Calculated properties

Within ωB97X-D3(BJ), the gas-phase protolysis WO2Cl2 + N2H4 → WO2(NH2NH)Cl + HCl is found to have a W-N distance (new bond in the first product) of 1.94 Å, a W-N Mayer bond order (new bond in the first product) of 1.28, a Hirshfeld charge on the W in the first product of 0.74 e, a H-Cl distance (new bond in the second product) of 1.28 Å and a H-Cl Mayer bond order (new bond in the second product) of 0.99.
gaseous W(NH2)2⁻ (quartet, anion of: diamidotungsten) was studied in ωB97X-D3(BJ), where its W-N distance (center to ligand) equals 2.018 Å and its N-W-N angle equals 178 degrees.
Within PBE0-D3(BJ), gaseous W(NMe2)6 is found to have a W-N distance (centre to ligand) of 2.021 Å, an intrinsic atomic orbital charge on the central W of 1.62 e and a Bader charge on the central W of 2.74 e.
Within ωB97X-D3(BJ), the WO2Cl2 + SiH3N(CH3)2 → WO2(N(CH3)2)Cl + SiH3Cl metathesis in the gas phase is found to have a W-N distance (new bond in the first product) of 1.91 Å, a W-N Mayer bond order (new bond in the first product) of 1.19, a Hirshfeld charge on the W in the first product of 0.77 e, a Si-Cl distance (new bond in the second product) of 2.05 Å, a Si-Cl Mayer bond order (new bond in the second product) of 1.13 and a Hirshfeld charge on the Si in the second product of 0.34 e.